Simulation summary

Within HISS, O interstitial defect in amorphous InGaZnO4 (at a site where it rests at charge 0 as a peroxide ion, with O bonded to In at 2.24 Å, In at 2.25 Å, In at 2.30 Å, and O bonded to Ga at 2.09 Å, Ga at 2.32 Å) (remark: a learned potential made the glass; not checked against measurements, and a related check on crystals missed; a single hole may be bound too weakly; one site in one model) is found to have a (−/0) defect level below the bottom of the conduction band of 1.59 eV, a (2−/−) defect level below the bottom of the conduction band of 1.52 eV, a (−/0) defect level above the top of the valence band of 1.67 eV and a (2−/−) defect level above the top of the valence band of 1.74 eV. Within HSE06 on r2SCAN geometries, a Ga atom (neighbours O at 1.84, 1.85, 1.89 and 1.91 Å; nearest metal Ga at 3.11 Å; 3.72 Å from the defect) at an O vacancy holding one H (charge 0; as H on metal; the missing O was bonded to 3 Ga; nearest metals Ga at 1.8 Å, Ga at 2.2 Å, Ga at 2.2 Å, Ga at 3.0 Å and Ga at 3.2 Å) in Ga2O3 (amorphous) (remark: a learned potential made the glass; this form is never the stable one in HSE06) is found to have a N_s↑ − N_s↓ in the atom's PAW sphere of 0.002 electrons, a p component of the local spin magnetization in the PAW sphere of 0.000 electrons and a d-projected spin population within the atomic PAW sphere of 0.001 electrons. Within rev-vdW-DF2, dissociation of adsorbed C2H5 into adsorbed C2H4 and an adsorbed H atom on Si-terminated PtSi(011) (axes b < a < c) (remark: this method missed its lab check) is found to have an activation energy (E_a) relative to the adsorbed reactant state of 1.56 eV. Within DFT-r2SCAN, a Ga atom (neighbours O at 1.85, 1.87, 1.99 and 2.30 Å; nearest metal Ga at 2.61 Å; 4.3 Å from the defect) at an O vacancy holding one H (charge 0; as H on metal; the missing O was bonded to 1 Ga and 3 Zn; nearest metals Zn at 1.5 Å, Ga at 2.1 Å, Zn at 2.6 Å, Zn at 3.1 Å and Ga at 3.2 Å) in amorphous In-Ga-Zn-O (In:Ga:Zn = 1:3:6) (remark: a learned potential made the glass; this form is never the stable one in HSE06) is found to have a N_s↑ − N_s↓ in the atom's PAW sphere of 0.063 electrons, a p component of the local spin magnetization in the PAW sphere of 0.070 electrons and a d-projected spin population within the atomic PAW sphere of 0.012 electrons. Within ωB97M-V//r2SCAN+rVV10, the etch step Cl2(g) → Cl (on 1 O and 1 Ti) + Cl (on 1 Ti) (Cl2 breaking its Cl-Cl bond) on bare tetragonal SrTiO3(001), TiO2-ended (1.21 nm² cell) (remark: not checked against measurements) is found to have a pre-reaction adsorption energy, negative for a bound state of -0.31 eV and a ΔE_rxn (separated reactants → product) of -1.18 eV. Within r2SCAN-D4//ωB97X-D3(BJ), the gas-phase dissociative ionization e⁻ + TiF2(NH2) → TiF2⁺ + NH2 + 2 e⁻ (remark: not checked against measurements) is found to have a 0 K thermochemical limit for the reaction of 11.97 eV. Within B2GP-PLYP-D3(BJ)//ωB97X-D3(BJ), the gas-phase dissociative electron attachment e⁻ + Ir(iPr-amd)(CO) → Ir(iPr-amd)⁻ (rearranged) + CO (iPr-amd: N,N'-diisopropylacetamidinato) (remark: not checked against measurements; includes a large, rough spin-orbit shift; a ground state's spin is unsure; spin-contaminated) is found to have a 0 K thermochemical limit for the reaction of 2.85 eV. Within DFT-r2SCAN, a free-standing (111) nanofilm (thickness 1.15 nm) of aluminum (Al) (Fm-3m) (5-atomic-layer slab, ordered H adsorption on the top side at a coverage of 7.3 × 10¹⁴ atoms/cm²) (remark: this method missed its lab check on elements' work functions; the adsorbed layer is unstable against desorbing as molecules) is found to have a work function Φ averaged over both faces of 4.01 eV. An F atom (in FXe; bonded to Xe; accepting an H bond from O) of reacted XeF2 (split into FXe (on O) and F (on Si)) on dried amorphous SiO2, with strained, exposed Si and 1.4 free OH per nm² (coverage 0.69 per nm²) was studied in HSE06 ΔSCF on r2SCAN+rVV10 geometries (remark: its lab check passed, but had no case like this; one small patch, and a learned potential made the glass; the surface is metastable, as it has a lower form; other products may be lower), where its F 1s BE (vs. E_vac of the adsorbate-free surface, one-point calibration to experiment) equals 690.11 eV. Within DFT-r2SCAN, a vacancy of S next to interstitial H in zinc-blende ZnS (F-43m) (in its lowest form at each charge) (remark: not checked against measurements) is found to have a (−/+) defect level above the top of the valence band of 2.00 eV, a rate of change with pressure of E_T − E_V for the (+1/-1) level of -45 meV/GPa and a ∂(E_CBM − ε(+1/-1))/∂P of 104 meV/GPa. hexagonal 4H-CaHfO3 (sp. gr. P31c, zero applied stress) was studied in HSE06 on r2SCAN+rVV10 geometries (remark: not checked against measurements; the 4H hexagonal cell's phonons weren't tested), where its computed bandgap equals 6.00 eV. Within r2SCAN on HSE06 geometries, a nearest-neighbor H_{i}–N_{O} pair in sinoite (disilicon dinitride oxide) (charge -1, spin 1/2, about Cs symmetry, nucleus: Si with 1 O at 1.63 Å and 3 N at 1.71 to 1.73 Å, 3.02 Å from the atom with the most spin, mean of 2 alike) (remark: this charge is never the stable one; the isotropic part lacks core polarization) is found to have a ²⁹Si a_iso of -54.1 MHz and an anisotropic HF interaction constant b for ²⁹Si (defined by A∥ = a + 2b) of -2.31 MHz. SrAg4Sb2 (R-3m) (cell and coordinates from the r²SCAN meta-GGA) was studied in r2SCAN + Boltzmann transport with a constant mean free path (remark: this method missed its lab check; the mean Hall coefficient's sign depends on the scattering that is assumed), where its ordinary low-field Hall coefficient R_H for B ∥ a at 295 K (negative for electrons) equals -39.3 ×10⁻¹⁰ m³/C, its low-field ordinary Hall coefficient R_H at 295 K for B ∥ c equals 33.9 ×10⁻¹⁰ m³/C and its direction-averaged initial slope dρ_H/dB of the ordinary Hall resistivity at 295 K (negative if electron-like) equals -14.9 ×10⁻¹⁰ m³/C. Within DD-PBE0, hydrogen interstitial defect in amorphous In-Ga-Zn oxide of metal composition In:Ga:Zn = 4:1:1 (174-atom supercell, sample 1) (remark: a learned potential made the glass; the activation energy is too high, to judge by measurements) is found to have a percolation barrier for migration, referenced to the deepest site, charge +1 of 1.69 eV. Within RPBE//rev-vdW-DF2, the (101) face of niobium trialuminide (NbAl3) (I4/mmm) (outer planes as cut: Al/Nb/Al/Al at depths of 0.0/0.9/1.8/2.6 Å, axes: 3.8 × 3.8 × 8.6 Å) (remark: not checked against measurements) is found to have a surface energy (at mid-range chemical potentials) of 2.23 J/m². adsorption structure of N2H4 on unterminated cubic TaN(100), distorted (non-dissociative adsorption, θ = 0.65 nm⁻²) was studied in vdW-DF2 (remark: the thin slab distorts; the surface is metastable, as it has a lower form), where its shortest adsorbate–surface N–Ta distance equals 2.42 Å.